Cs3Ag2LaF9 (P-3m1, trigonal) by r²SCAN → minimum silver–fluorine bond distance d_min 2.27 Å, minimum lanthanum–fluorine bond distance d_min 2.31 Å, minimum cesium–fluorine bond distance d_min 3.06 Å
Na3TlPa2Te6 (C2/m, monoclinic) by r2SCAN+rVV10 → minimum protactinium–tellurium bond distance d_min 2.94 Å, minimum sodium–tellurium bond distance d_min 3.13 Å, minimum thallium–tellurium bond distance d_min 3.35 Å
Cs3Pm3NpS8 (R-3m) by r2SCAN+rVV10 → minimum neptunium–sulfur bond distance d_min 2.72 Å, minimum promethium–sulfur bond distance d_min 2.82 Å, minimum cesium–sulfur bond distance d_min 3.50 Å
Ca2InAlO5 (Cmc2_1, orthorhombic) by r²SCAN → minimum aluminum–oxygen bond distance d_min 1.77 Å, minimum indium–oxygen bond distance d_min 2.15 Å, minimum calcium–oxygen bond distance d_min 2.34 Å
ScMgZrAl (F-43m, cubic) by r²SCAN → minimum magnesium–zirconium bond distance d_min 2.98 Å, minimum scandium–magnesium bond distance d_min 2.98 Å, minimum zirconium–aluminum bond distance d_min 2.98 Å
trigonal Mg3Bi2 by r2SCAN+rVV10 → minimum magnesium–bismuth bond distance d_min 2.90 Å
Cs3LaEr2Se6 (C2/m, monoclinic) by r2SCAN+rVV10 → minimum erbium–selenium bond distance d_min 2.87 Å, minimum lanthanum–selenium bond distance d_min 3.00 Å, minimum cesium–selenium bond distance d_min 3.51 Å
Ti6MoSb2 (P-62m, hexagonal) by r²SCAN → minimum titanium–molybdenum bond distance d_min 2.52 Å, minimum titanium–antimony bond distance d_min 2.82 Å
C3H6F3O3SSe2 (P-1, triclinic) by r2SCAN+rVV10 → minimum carbon–hydrogen bond distance d_min 1.08 Å, minimum carbon–fluorine bond distance d_min 1.34 Å, minimum oxygen–sulfur bond distance d_min 1.45 Å, minimum carbon–selenium bond distance d_min 1.95 Å
C15H17IO3 (P-1, triclinic) by r2SCAN+rVV10 → minimum carbon–hydrogen bond distance d_min 1.08 Å, minimum carbon–oxygen bond distance d_min 1.24 Å, first-neighbor distance r(C–C) 1.38 Å, minimum carbon–iodine bond distance d_min 2.08 Å
NaIrAsO6 (P-31c, trigonal) by r²SCAN → minimum arsenic–oxygen bond distance d_min 1.84 Å, minimum iridium–oxygen bond distance d_min 1.93 Å, minimum sodium–oxygen bond distance d_min 2.40 Å
Ag2Ga3 (C2/c) by r²SCAN → minimum silver–gallium bond distance d_min 2.61 Å
Hf4O (R-3) by r²SCAN → minimum hafnium–oxygen bond distance d_min 2.24 Å
FrLaZnTe3 (Cmcm, orthorhombic) by r2SCAN+rVV10 → minimum zinc–tellurium bond distance d_min 2.64 Å, minimum lanthanum–tellurium bond distance d_min 3.18 Å, minimum francium–tellurium bond distance d_min 3.89 Å
HfNb3C4 (Cmmm, orthorhombic) by r²SCAN → minimum niobium–carbon bond distance d_min 2.24 Å, minimum hafnium–carbon bond distance d_min 2.28 Å
TaNb2In (P4/mmm) by r²SCAN → minimum niobium–indium bond distance d_min 2.90 Å, minimum tantalum–niobium bond distance d_min 2.90 Å
Sr2NiPtN (P4/mmm, tetragonal) by r²SCAN → minimum nickel–nitrogen bond distance d_min 1.77 Å, minimum strontium–nitrogen bond distance d_min 2.66 Å, minimum strontium–platinum bond distance d_min 3.19 Å
V6(P3O10)(P2O7)2 (P2_1/m, monoclinic) by r2SCAN+U → minimum phosphorus–oxygen bond distance d_min 1.49 Å, minimum vanadium–oxygen bond distance d_min 2.02 Å
tetragonal antiperovskite Li2(OH)Cl by r2SCAN+rVV10 → minimum oxygen–hydrogen bond distance d_min 0.97 Å, minimum lithium–oxygen bond distance d_min 1.97 Å, minimum lithium–chlorine bond distance d_min 2.48 Å
LaPdP (P6_3/mmc, hexagonal) by r²SCAN → minimum palladium–phosphorus bond distance d_min 2.47 Å, minimum lanthanum–phosphorus bond distance d_min 3.15 Å, minimum lanthanum–palladium bond distance d_min 3.15 Å
Li4TmY3Se8 (R-3m, rhombohedral) by r²SCAN → minimum lithium–selenium bond distance d_min 2.83 Å, minimum thulium–selenium bond distance d_min 2.83 Å, minimum yttrium–selenium bond distance d_min 2.85 Å
Ca3SbP (Cm, monoclinic) by r2SCAN+rVV10 → minimum calcium–phosphorus bond distance d_min 2.75 Å, minimum calcium–antimony bond distance d_min 3.04 Å
CsSr2Cl5 (Immm, orthorhombic) by r2SCAN+rVV10 → minimum strontium–chlorine bond distance d_min 2.82 Å, minimum cesium–chlorine bond distance d_min 3.64 Å
BaPdCu2 (R3m, rhombohedral) by r²SCAN → first-neighbor distance r(Cu–Cu) 2.52 Å, minimum palladium–copper bond distance d_min 2.54 Å, minimum barium–copper bond distance d_min 3.03 Å
RbYb(SO4)2 (P2/c, monoclinic) by r²SCAN → minimum sulfur–oxygen bond distance d_min 1.45 Å, minimum ytterbium–oxygen bond distance d_min 2.24 Å, minimum rubidium–oxygen bond distance d_min 2.97 Å
PtBi2 (Pnnm) by r2SCAN+rVV10 → minimum platinum–bismuth bond distance d_min 2.75 Å
Ru4GaAl3 (Pmmm, orthorhombic) by r²SCAN → minimum ruthenium–aluminum bond distance d_min 2.57 Å, minimum ruthenium–gallium bond distance d_min 2.58 Å
Y6Zn2Sb (Immm, orthorhombic) by r²SCAN → first-neighbor distance r(Zn–Zn) 2.57 Å, minimum yttrium–zinc bond distance d_min 2.88 Å, minimum yttrium–antimony bond distance d_min 3.12 Å
Mn2FeGeN (P4/mmm) by r²SCAN → minimum iron–nitrogen bond distance d_min 1.89 Å, minimum manganese–nitrogen bond distance d_min 2.01 Å, minimum manganese–germanium bond distance d_min 2.76 Å
Mn2InTaO6 (R3) by r2SCAN+U → minimum tantalum–oxygen bond distance d_min 1.95 Å, minimum manganese–oxygen bond distance d_min 2.09 Å, minimum indium–oxygen bond distance d_min 2.11 Å
CsDyMnCl6 (P312, trigonal) by r2SCAN+U+rVV10 → minimum manganese–chlorine bond distance d_min 2.55 Å, minimum dysprosium–chlorine bond distance d_min 2.63 Å, minimum cesium–chlorine bond distance d_min 3.43 Å
Mn2NbV3O12 (C2/m, monoclinic) by r2SCAN+U → minimum vanadium–oxygen bond distance d_min 1.66 Å, minimum niobium–oxygen bond distance d_min 1.82 Å, minimum manganese–oxygen bond distance d_min 2.05 Å